DFT (LDA) gives Pt5Al3 (space group Cmmm) a DOS within ~0.2 eV of EF of 0.305 states/eV per atom.
DFT-PBEsol predicts that Ru₂RhNiAl₄ (space group Pmm2) has a DOS within ~0.2 eV of EF of 0.233 states/eV per atom, a G_VRH of 119.0 GPa, a modulus of elasticity (Hill average) of 299.1 GPa, a Poisson's ratio from the Hill-averaged bulk and shear moduli of 0.256, a polycrystalline longitudinal sound velocity of 6.899 km s⁻¹ and a polycrystalline transverse sound velocity of 3.950 km s⁻¹.
DFT-PBEsol gives Al3B2N4Sb (space group R3m) a DOS within ~0.2 eV of EF of 0.092 states/eV per atom.
HISS gives Pb2GeSn (space group Pmm2) a DOS within ~0.2 eV of EF of 0.154 states/eV per atom.
r2SCAN+rVV10 gives BaPdAs (space group P6̄m2) a DOS within ~0.2 eV of EF of 0.596 states/eV per atom and an average Fermi velocity of 4.656 10⁵ m/s.
r2SCAN+D3(BJ) predicts that 1T-titanium(IV) telluride (+1% uniaxial strain along [1-100]) has a DOS within ~0.2 eV of EF of 0.429 states/eV per atom, an average Fermi velocity of 3.926 10⁵ m/s, a strain energy Es of 0.516 meV atom⁻¹ and a uniaxial normal stress (compression negative) of 0.708 GPa.
vdW-DF2 predicts that ZnGa₃Al₄ (space group Imm2) has a DOS within ~0.2 eV of EF of 0.350 states/eV per atom.
WC predicts that Zr₂TaSi₂ (space group P4/mbm) has a DOS within ~0.2 eV of EF of 0.415 states/eV per atom.
DFT-PBEsol gives 2H-vanadium(IV) selenide (remark: doubtful) a DOS within ~0.2 eV of EF of 0.344 states/eV per atom.
MS0 predicts that La2NiZn (space group Amm2) (+3% biaxial strain in the (001) plane) has a DOS within ~0.2 eV of EF of 0.917 states/eV per atom and an average Fermi velocity of 2.474 10⁵ m/s.
SG4 gives monoclinic tungsten diphosphide (-1.5% uniaxial strain along [100]) a DOS within ~0.2 eV of EF of 0.265 states/eV per atom, a strain energy Es of 4.344 meV atom⁻¹ and a uniaxial normal stress (compression negative) of -6.519 GPa.
mBEEF predicts that Ga₂C (space group P6₃/mmc) has a DOS within ~0.2 eV of EF of 0.070 states/eV per atom.